r2SCAN gives CoNiCu₄Al₄ (Cm) (at 3 GPa) a lattice constant a of 11.50 angstrom, a cell parameter along the b axis of 3.985 angstrom, a c lattice constant of 6.610 angstrom, a calculated density of 6.283 g/cm³, an average distance from each atom to its closest neighbor of 2.385 angstrom and a shortest Al–neighbor distance in the first coordination shell of 2.279 angstrom.
PET-OMat-S (machine-learned potential) predicts that FeCo₃ (P6₃/mmc) has an average volume per atom of 11 Å³/atom.
PBEsol gives BeCdSnO₄ (P-42₁m) a directional harmonic mean hole mass ⟨1/mh*⟩⁻¹ of 0.524 m0 and a ΔE relative to the I-4 configuration of 123.6 meV per atom.
r2SCAN gives RhSn2 (I4/mcm) (+2% biaxial strain in the (110) plane, other dimensions held) an average distance from each atom to its closest neighbor of 2.832 angstrom, a shortest Sn–neighbor distance in the first coordination shell of 2.823 angstrom and a distance from tin to the furthest atom in its first coordination sphere of 3.613 angstrom.